Computed values

crystal  case  method  remark  log10 of the first-order rate constant for reaction of the adsorbed species, in s⁻¹, at 250 °C
amorphous SiO2 with 4.1×10¹⁴ OH/cm²  reaction O-[C3H9Si]* + HfCp(NMe2)3 → O-Hf(C5H5)(NMe2)2* + [C3H9Si]NMe2 (HfCp(NMe2)3 = (cyclopentadienyl)tris(dimethylamido)hafnium) at a full inhibitor layer of (dimethylamino)trimethylsilane (bound by SiMe3(NMe2) + H* → SiC3H9* + C2H7N; 2.8 per nm²), 1.45 nm² slab cell, gas phase at 10 Pa  transition-state theory on HSE06-D3(BJ)//r²SCAN+rVV10  not checked against measurements; an unconfirmed saddle; one patch of a glass that a learned potential made; the slab has a lower form; with estimated vibrations  -17.7